Computed values

- t-ZrO2 (space group P42/nmc) with 1.56% of the anion sites occupied by S, relaxed lattice, Zr32O63S simulation cell: DFT (LDA) (remark: not checked against measurements) tr(ε∞)/3 5.66
- oxygen-deficient, yttrium-doped HfO2 in the tetragonal P42/nmc structure (compensating vacancies on 1.56% of O sites, dopants on 6.25% of cation sites and filling one by one the adjacent cation layers stacked along b of the polar cell), relaxed lattice, Hf30Y2O63 simulation cell: r2SCAN+rVV10 (remark: not checked against measurements; the tetragonal cell is distorted, and is tetragonal only on average; the cell is held, and may deform if free) tr(ε∞)/3 4.69
- Si/Ti co-doped tetragonal HfO2 (P42/nmc) with 6.25% Si and 6.25% Ti on the cation sites, zero stress, one Hf28Si2Ti2O64 special quasirandom structure (SQS): DFT-PBEsol (remark: not checked against measurements; the tetragonal cell is distorted, and is tetragonal only on average; the cell is held, and may deform if free) tr(ε∞)/3 5.18
- polar orthorhombic (Pca21) Hf0.5Zr0.5O2 with Gd on 12.5% of the cation sites and F on 6.25% of the anion sites, stress-free, one quasi-random Hf14Zr14Gd4O60F4 cell: DFT (LDA) (remark: not checked against measurements) tr(ε∞)/3 5.09
- monoclinic Hf0.5Zr0.5O2 (P21/c) alloyed with Al and P at 3.12% and 3.12% of the metal sites, respectively, zero stress, one Hf15Zr15AlPO64 special quasirandom structure (SQS): r2SCAN+rVV10 (remark: not checked against measurements) tr(ε∞)/3 4.61